Within HISS, Ba2 Ge5 Pd2 Si1 (Amm2) (under +2.4% shear between [010] and [100]) is found to have a calculated bandgap energy of 0.00 eV.